Computed values

- Fe2Ni5 [C2/c]: r²SCAN worst-axis resistivity scaling figure of merit ρ0 × λ 12.2 ×10⁻¹⁶ Ω m², transport spin polarization 91 %
- Ga6Ni5Co [Immm]: r²SCAN plasma frequency ωp 5.23 eV, rms electron group velocity at EF 5.81 ×10⁵ m/s, ρ·λ 11.1 ×10⁻¹⁶ Ω m², lowest free-carrier plasma energy 4.58 eV, maximum Drude plasma frequency 5.61 eV, ρ0λ along the best axis 9.82 ×10⁻¹⁶ Ω m²